Relaxed structures from a DFT study of F on Te's site in CdTe (F-43m)

They can include metastable forms, forms that only their symmetry keeps from distorting, and reference structures, such as a clean host or a free molecule. Many lattices were held, and may come from another functional. Learned potentials proposed many of the starting structures, and made any amorphous part.

A supercell with the defect (32 Cd, 1 F and 31 Te atoms, charge -1), relaxed in r2SCAN:
64
Lattice="0 0 13.1147 0 13.1149 0 -13.1149 0 0" pbc="T T T"
Cd -6.513 0.005 0.008
Cd -3.292 9.783 0.034
Cd -12.986 6.437 0.117
Cd -3.178 3.925 0.652
Te -11.444 1.609 1.592
Te -4.91 1.696 1.615
Te -8.163 4.917 1.636
F -0.375 4.912 1.644
Te -8.183 11.473 1.64
Te -1.641 11.477 1.635
Te -4.895 8.139 1.675
Te -11.447 8.216 1.684
Cd -3.176 5.9 2.626
Cd -3.296 0.05 3.233
Cd -12.971 3.39 3.164
Cd -6.571 3.232 3.322
Cd -9.782 6.566 3.281
Cd -6.517 9.83 3.269
Cd -0.099 9.769 3.315
Cd -9.866 13.079 3.285
Te -1.793 7.967 4.682
Te -1.604 1.759 4.796
Te -4.91 4.94 4.857
Te -11.442 4.961 4.945
Te -8.171 8.218 4.948
Te -11.54 11.45 4.917
Te -4.87 11.476 4.918
Te -8.236 1.598 4.956
Cd -0.065 0.045 6.51
Cd -3.297 3.322 6.505
Cd -6.513 6.546 6.548
Cd -0.094 6.612 6.479
Cd -3.209 9.732 6.45
Cd -9.865 3.269 6.59
Cd -9.869 9.842 6.558
Cd -6.527 13.104 6.565
Te -11.54 1.637 8.22
Te -4.871 1.637 8.193
Te -8.183 4.915 8.196
Te -1.641 4.92 8.192
Te -11.534 8.192 8.178
Te -4.87 8.19 8.202
Te -8.201 11.47 8.198
Te -1.674 11.477 8.192
Cd -6.518 3.285 9.839
Cd -9.862 6.562 9.801
Cd -6.529 9.843 9.824
Cd -9.869 13.11 9.826
Cd -3.21 0.103 9.937
Cd -0.101 3.239 9.899
Cd -3.292 6.521 9.886
Cd -0.064 9.802 9.867
Te -8.228 8.221 11.447
Te -8.171 1.605 11.451
Te -11.449 4.87 11.453
Te -4.895 4.88 11.529
Te -11.534 11.491 11.477
Te -4.87 11.465 11.478
Te -1.593 8.076 11.593
Te -1.794 1.872 11.702
Cd -0.095 0.073 13.057
Cd -9.783 3.272 13.102
Cd -6.541 6.603 13.066
Cd -9.861 9.868 13.107

A supercell with the defect (32 Cd, 1 F and 31 Te atoms, charge -1), relaxed in HSE06:
64
Lattice="0 0 13.1147 0 13.1149 0 -13.1149 0 0" pbc="T T T"
Cd -6.514 0.001 0.005
Cd -3.284 9.782 0.028
Cd -12.952 6.444 0.109
Cd -3.228 3.919 0.644
Te -11.436 1.6 1.588
Te -4.921 1.683 1.628
Te -8.165 4.916 1.638
F -0.31 4.913 1.641
Te -8.182 11.473 1.64
Te -1.642 11.476 1.636
Te -11.438 8.225 1.688
Te -4.909 8.151 1.661
Cd -3.227 5.908 2.632
Cd -3.289 0.049 3.24
Cd -12.939 3.386 3.167
Cd -6.58 3.228 3.327
Cd -9.78 6.567 3.285
Cd -6.519 9.832 3.273
Cd -0.101 9.766 3.316
Cd -9.864 13.073 3.285
Te -1.798 7.973 4.687
Te -1.595 1.76 4.795
Te -4.921 4.928 4.871
Te -8.17 8.219 4.949
Te -11.54 11.448 4.917
Te -4.873 11.477 4.919
Te -8.242 1.595 4.959
Te -11.436 4.965 4.953
Cd -0.062 0.043 6.511
Cd -3.289 3.315 6.506
Cd -0.1 6.611 6.479
Cd -3.214 9.735 6.455
Cd -9.864 3.269 6.596
Cd -6.515 6.55 6.553
Cd -9.871 9.841 6.559
Cd -6.531 13.102 6.566
Te -11.54 1.637 8.22
Te -4.873 1.635 8.191
Te -8.182 4.914 8.196
Te -1.642 4.918 8.194
Te -11.536 8.192 8.175
Te -4.872 8.192 8.205
Te -8.205 11.47 8.198
Te -1.673 11.478 8.191
Cd -6.519 3.281 9.836
Cd -9.861 6.562 9.794
Cd -6.532 9.844 9.825
Cd -9.87 13.11 9.827
Cd -3.215 0.1 9.934
Cd -0.1 3.238 9.902
Cd -3.285 6.526 9.886
Cd -0.061 9.805 9.864
Te -8.17 1.604 11.449
Te -11.437 4.865 11.443
Te -8.237 8.226 11.443
Te -4.909 4.893 11.518
Te -11.536 11.494 11.477
Te -4.872 11.464 11.477
Te -1.583 8.076 11.592
Te -1.798 1.866 11.696
Cd -0.099 0.075 13.058
Cd -9.779 3.268 13.102
Cd -6.556 6.607 13.062
Cd -9.86 9.875 13.107

A supercell with the defect (32 Cd, 1 F and 31 Te atoms, charge -1), relaxed in PBEsol:
64
Lattice="0 0 13.1147 0 13.1149 0 -13.1149 0 0" pbc="T T T"
Cd -6.513 -0.001 0.007
Cd -3.278 9.783 0.021
Cd -12.965 6.429 0.125
Cd -3.243 3.919 0.643
Te -11.439 1.605 1.585
Te -4.917 1.686 1.63
Te -8.161 4.918 1.637
Te -8.187 11.474 1.639
Te -1.64 11.478 1.633
F -0.408 4.903 1.653
Te -11.446 8.216 1.691
Te -4.899 8.152 1.662
Cd -3.243 5.908 2.632
Cd -3.285 0.047 3.242
Cd -12.944 3.385 3.169
Cd -6.581 3.23 3.323
Cd -9.778 6.568 3.285
Cd -6.52 9.837 3.269
Cd -0.1 9.773 3.316
Cd -9.866 13.08 3.283
Te -1.797 7.984 4.693
Te -1.592 1.752 4.802
Te -4.917 4.924 4.867
Te -11.439 4.969 4.949
Te -8.163 8.216 4.947
Te -11.533 11.447 4.915
Te -4.872 11.477 4.917
Te -8.24 1.598 4.956
Cd -0.052 0.041 6.513
Cd -3.285 3.313 6.506
Cd -0.097 6.62 6.479
Cd -3.215 9.741 6.46
Cd -9.866 3.27 6.589
Cd -6.513 6.546 6.554
Cd -9.864 9.84 6.557
Cd -6.529 13.106 6.563
Te -11.534 1.639 8.222
Te -4.872 1.637 8.191
Te -8.187 4.915 8.195
Te -1.64 4.922 8.191
Te -11.527 8.19 8.177
Te -4.871 8.19 8.205
Te -8.199 11.471 8.198
Te -1.668 11.478 8.191
Cd -6.52 3.285 9.832
Cd -9.862 6.561 9.804
Cd -6.532 9.843 9.826
Cd -9.864 13.113 9.829
Cd -3.215 0.094 9.927
Cd -0.101 3.238 9.896
Cd -3.278 6.533 9.885
Cd -0.053 9.807 9.862
Te -8.23 8.22 11.448
Te -8.163 1.607 11.453
Te -11.446 4.863 11.454
Te -4.899 4.892 11.517
Te -11.527 11.492 11.478
Te -4.871 11.463 11.478
Te -1.575 8.078 11.591
Te -1.797 1.861 11.685
Cd -0.097 0.074 13.05
Cd -9.777 3.269 13.102
Cd -6.545 6.604 13.064
Cd -9.862 9.865 13.108

A supercell with the defect (32 Cd, 1 F and 31 Te atoms, charge -1), relaxed in RPBE:
64
Lattice="0 0 13.1147 0 13.1149 0 -13.1149 0 0" pbc="T T T"
Cd -6.507 0.01 0.004
Cd -3.305 9.776 0.047
Cd -12.974 6.462 0.092
Cd -3.097 3.916 0.646
Te -11.437 1.594 1.588
Te -4.898 1.72 1.591
Te -8.153 4.92 1.635
Te -8.173 11.474 1.638
Te -1.644 11.481 1.63
F -0.387 4.905 1.651
Te -4.877 8.118 1.705
Te -11.445 8.226 1.688
Cd -3.097 5.906 2.635
Cd -3.313 0.052 3.217
Cd -12.948 3.355 3.199
Cd -6.567 3.228 3.326
Cd -9.78 6.561 3.279
Cd -6.516 9.826 3.271
Cd -0.112 9.768 3.315
Cd -9.865 13.065 3.288
Te -1.819 7.951 4.659
Te -1.624 1.757 4.796
Te -4.898 4.963 4.833
Te -11.554 11.447 4.919
Te -4.869 11.477 4.917
Te -8.239 1.597 4.957
Te -11.437 4.966 4.96
Te -8.176 8.22 4.951
Cd -3.211 9.727 6.448
Cd -0.083 0.05 6.504
Cd -3.312 3.338 6.5
Cd -6.507 6.55 6.543
Cd -0.106 6.624 6.471
Cd -9.865 3.266 6.604
Cd -9.878 9.843 6.56
Cd -6.529 13.104 6.566
Te -11.554 1.635 8.222
Te -4.869 1.638 8.191
Te -8.173 4.916 8.195
Te -1.643 4.924 8.188
Te -11.546 8.194 8.179
Te -4.868 8.19 8.207
Te -8.206 11.471 8.198
Te -1.686 11.479 8.19
Cd -6.516 3.283 9.843
Cd -9.86 6.564 9.793
Cd -6.534 9.844 9.824
Cd -9.878 13.108 9.826
Cd -3.211 0.106 9.942
Cd -0.111 3.24 9.901
Cd -3.305 6.506 9.893
Cd -0.083 9.802 9.867
Te -8.176 1.603 11.448
Te -11.445 4.866 11.443
Te -8.227 8.218 11.451
Te -11.546 11.49 11.476
Te -4.868 11.462 11.479
Te -4.878 4.849 11.551
Te -1.606 8.077 11.591
Te -1.818 1.895 11.717
Cd -0.106 0.082 13.046
Cd -9.779 3.276 13.108
Cd -6.522 6.606 13.063
Cd -9.86 9.876 13.105
